DFT (PBEsol) run on fcc Cu symmetric tilt GB (Σ = 25, GB plane (430), tilt axis [001]) (remark: not checked against measurements; may depend on the cell's size) finished: work of separation, W_sep = 3.30 J/m²
vdW-DF2 run on H2 on an otherwise clean Mo(110) surface, intact molecule, surface coverage 0.89 nm^-2 (remark: the same calculation in r2SCAN+rVV10 missed its lab check; at best metastable, as a reacted form is lower in r2SCAN+rVV10) finished: adsorbate binding energy Eb (more negative = stronger binding) = -0.14 eV
r2SCAN meta-GGA run on low-density amorphous InGaZnO4 (4.75 g/cm³), O atom (bonded to 2 In and 1 Ga; 3.93 Å from the defect) at an O vacancy holding one H (charge +1; as H on metal; the missing O was bonded to 1 In and 2 Ga; nearest metals In at 2.0 Å, Ga at 2.7 Å, Ga at 2.9 Å, Zn at 3.2 Å and Zn at 3.3 Å) (remark: such values missed their lab check; a learned potential made the glass; includes a lasting rearrangement of the glass) finished: C_Q (e²qQ/h) of ¹⁷O = 5.20 MHz, EFG asymmetry parameter η = 0.31
PBEsol on r²SCAN+rVV10 geometries run on freestanding ZrO2 membrane with (010) faces and 6 cation layers, derived from the polar oIII polymorph (Pca2_1), top and bottom surfaces each losing 1 O per 27 Å² cell and gaining 2 F per O lost, polar direction c (remark: not checked against measurements) finished: surface formation energy (mean of both faces, relative to the crystal and free HF and H2O at 0 K) = 0.3 J/m², E − E_ref (ref.: bulk monoclinic P21/c with isolated HF and H2O at 0 K) = 142.0 meV per cation, parent-crystal ΔE vs. bulk monoclinic (P21/c) = 52.3 meV per cation, oxygen-to-fluorine substitution energy of the bare film per O replaced by 2 F (reactant HF, byproduct H2O, negative if favorable) = -2.322 eV, magnitude of the vacuum potential step across the slab = 0.00 eV
r²SCAN+rVV10 run on clean TiN(100), reaction MoOF4 → MoOF3* + F* at a full inhibitor layer of acetic acid (bound by AcOH → C2H3O2* + ½ H2; 5.6 per nm²), less one molecule per cell,, 1.78 nm² periodic slab model finished: reacting Mo-F distance at the transition state = 2.73 angstrom, reacting F-Ti distance at the transition state = 1.85 angstrom
ωB97M-V//ωB97X-D3(BJ) run on gas-phase dissociation TiMeF3 → TiMeF2 + F (remark: not checked against measurements) finished: bond cleavage energy at 0 K = 5.90 eV
RPBE//rev-vdW-DF2 run on reaction H2* + F* → HF* + H* on Si-terminated C49-TiSi2(021) (axes a < c < b) (remark: not checked against measurements) finished: energy change of the surface reaction, each species adsorbed on its own = 0.65 eV
r²SCAN+rVV10 run on polar Pca2₁ ZrO2 containing Mg on 3.12% of cation sites together with compensating O-site vacancies on 1.56% of O sites, epitaxially strained to the (111) plane of the polar phase at +2% biaxial strain, in its own lowest-energy orientation, single Zr31MgO63 SQS finished: cell volume normalised by the number of cation sites = 34.66 Å³, average in-plane stress (positive = tensile, negative = compressive) = 6.2 GPa
ωB97M-V//r²SCAN+rVV10 run on a-TiO2 (4.1 OH/nm²), reaction O-H* + Ru(tmm)(CO)3 → O-Ru(CO)3(tmm·H)* (Ru(tmm)(CO)3 = tricarbonyl(trimethylenemethane)ruthenium) at a full inhibitor layer of bis(dimethylamino)dimethylsilane (bound by SiMe2(NMe2)2 + H* → SiC4H12N* + C2H7N; 2.0 per nm²), less one molecule per cell,, 1.46 nm² periodic slab model (remark: not checked against measurements; one patch of a glass that a learned potential made) finished: apparent barrier (transition state vs. separated reactants) = 0.60 eV, reaction barrier from the adsorbed state = 1.47 eV, energy of the adsorbed products relative to the separated reactants = -0.85 eV
r2SCAN meta-GGA run on wurtzite Al0.75Sc0.25N alloyed with Ca and Si at 2.08% and 2.08% of the cation sites, respectively, fully relaxed, single Al34Sc12SiCaN48 SQS (remark: not checked against measurements) finished: unit-cell edge length a = 3.230 angstrom, c lattice parameter = 5.033 angstrom
rev-vdW-DF2 run on reaction between adsorbed CH and one oxygen adatom giving adsorbed OH and a carbon adatom on the (10-15) face of ruthenium (remark: not checked against measurements) finished: energy change of the surface reaction, each species adsorbed on its own = 0.38 eV
transition-state theory on optB88-vdW//r²SCAN+rVV10 run on dried amorphous SiO2 with 1.4 × 10¹⁴ free OH/cm² and strained, exposed surface Si, reaction PH3 → PH2* + H* (with the H going to the surface's O, opening one of the surface's Si-O bonds), supercell area 1.45 nm², p_gas = 10 Pa (remark: r2SCAN+rVV10 missed its lab check on sticking probabilities; one patch of a glass that a learned potential made; the slab has a lower form) finished: Arrhenius activation energy of the reaction from the adsorbed state at 250 °C = 0.89 eV, lg(k/s⁻¹) for the reaction starting from the adsorbed state, 250 °C = 3.7, log10(k_rev/s⁻¹) at 250 °C = -0.7, log10 of the forward rate per site in s⁻¹ at 250 °C, ignoring the reverse reaction = -2.0
r²SCAN ΔSCF run on amorphous In-Ga oxide (In:Ga = 1:1), In atom (with a share of the trapped electrons; neighbours O at 2.09, 2.18, 2.24 and 2.36 Å; nearest metal In at 2.98 Å; 1.72 Å from the defect) at an O vacancy (charge 0; the missing O was bonded to 3 In; nearest metals In at 1.7 Å, In at 1.9 Å, In at 2.6 Å, Ga at 3.4 Å and Ga at 3.5 Å) (remark: not checked against measurements; a learned potential made the glass) finished: EB(In 3d) − ⟨EB(In 3d, defect-free film)⟩ = -0.19 eV
r²SCAN+rVV10 run on one Ru atom on suspended single-layer 1H-WSe2 with two adjacent Se2 double vacancies, each an empty column, saddle-point geometry for through-sheet diffusion finished: normal distance to the central plane of the 2D layer = 0.16 angstrom, Bader effective charge of Ru, positive for electron loss = -0.52 e, m_Hirshfeld(Ru) = 0.00 Bohr magnetons, total spin magnetic moment = 0 Bohr magnetons, shortest ruthenium–tungsten distance = 2.37 angstrom, shortest ruthenium–selenium distance = 2.61 angstrom
HSE06-D3(BJ)//r²SCAN+rVV10 with a ωB97M-V cluster correction run on H-covered Ge(110) with one adatom bound to each topmost Ge, etch step (*Ge)(*GeH)2GeF + HF(g) → (*Ge)(*GeH)GeF2 + *GeH2 (HF breaking the Ge-Ge chain bond), lateral cell size: 1.36 nm² (remark: not checked against measurements) finished: initial-state adsorption energy Ead (negative for binding) = -0.41 eV, reaction energy ΔEr (product relative to isolated reactants) = 0.40 eV
r2SCAN meta-GGA run on amorphous mixed oxide of indium, gallium and zinc in the atomic proportions 2:1:1, Ga atom (bonded to 4 O; 3.77 Å from the defect) at interstitial H (charge -1; as a hydroxyl; nearest metals Zn at 2.5 Å, Zn at 2.6 Å, In at 2.6 Å, In at 2.8 Å and Ga at 2.8 Å) (remark: such values missed their lab check; a learned potential made the glass; metals trap two of the electrons, and in HSE06 such forms are almost never as stable as charge +1; includes a lasting rearrangement of the glass) finished: C_Q(⁷¹Ga) = 11.5 MHz, EFG asymmetry parameter η = 0.79
harmonic transition-state theory on rev-vdW-DF2 run on formation of Al(CH3)2* and Cl* from Al(CH3)2Cl* on the Al/Ni-terminated NiAl(110) slab with Al preadsorbed at an areal density of 12.8 nm⁻², periodic surface cell of 0.94 square nanometres (remark: this method missed its lab check on clean surfaces' barriers; may be too fast, as any rise to the separated fragments isn't counted; further bonds break past the saddle) finished: log10 k_fwd (s⁻¹) at 200 °C = 8.9, log10 k_fwd (s⁻¹) at 300 °C = 9.6, log10 k_fwd (s⁻¹) at 400 °C = 10.0, log10 of the reaction probability per incident gas molecule at 300 °C = 0.0
harmonic transition-state theory on rev-vdW-DF2 run on scission of chemisorbed Si2H6 into adsorbed SiH3SiH2 and adsorbed H on CsCl-type RuSi(110) with Ru/Si termination (remark: this method missed its lab check on barriers; it probably has a faster way to split) finished: log10 of the reaction probability per incident gas molecule at 300 °C = 0.0
HSE06 hybrid DFT run on α-Al2O3 (#167), Ga substituting for Al, total spin moment of 1 μB in the +1 charge state and 0 μB in the 0 charge state (remark: from an extrapolated curve; such values missed their lab check) finished: Franck–Condon relaxation energy in charge state +1 after a vertical transition from charge state 0 = 1.17 eV, S (q = +1, from the q = 0 geometry) = 21
r2SCAN meta-GGA run on c-Si, C interstitial (remark: may be far off, from a poor partition) finished: carbon Bader net charge at a total defect charge of +1 = -2.42 e, carbon Bader net charge at a total defect charge of 0 = -2.77 e, carbon Bader net charge at a total defect charge of -1 = -2.75 e
rev-vdW-DF2 with HSE06 band edges run on 3R-MoS2 (R3m), Ni on Mo's site, with the pure elements as reservoirs (remark: not checked against measurements) finished: formation energy for EF in the middle of the band gap = 4.41 eV, favoured charge state with the Fermi energy at the middle of the band gap = -1 e
HSE06//r²SCAN+rVV10 run on rearranged form of bare monoclinic HfO2(001), after adsorbing 17.1 HF per nm², removal of one surface atom as H2O(g), 1.05 nm² cell (remark: not checked against measurements; a rebuilt layer, which a real surface needn't reach; an upper bound) finished: ΔE_rem (minimum over sites found, any ligands supplied by the surface) = 0.62 eV
PBE0-D3(BJ) on r²SCAN+rVV10 geometries run on a-SiCN:H with 39 at.% H (modeled as Si36N22C28H54), one HF molecule (remark: not checked against measurements; the glass is a bond-switching model; for the intact gas, which may also react with the glass) finished: dissolution energy at the most favourable site (referenced to the free gas, negative for binding, 5-cell median) = -0.70 eV
HSE06 on r²SCAN geometries run on amorphous In-Ga-Zn oxide (In:Ga:Zn = 2:1:3), Zn atom (neighbours O at 1.89, 1.95, 2.05 and 2.13 Å; nearest metal Ga at 2.75 Å; 2.56 Å from the defect) at interstitial H (charge 0; as H on metal; nearest metals Zn at 1.8 Å, Zn at 1.9 Å, Zn at 2.6 Å, Ga at 2.6 Å and Zn at 3.0 Å) (remark: a learned potential made the glass; the structure isn't a minimum in HSE06; this form is never the stable one in HSE06) finished: spin-up minus spin-down s-electron count in the atomic PAW sphere = -0.002 electrons, p spin population ρp inside the atom's PAW sphere = -0.002 electrons, on-site d spin population (PAW sphere) = 0.000 electrons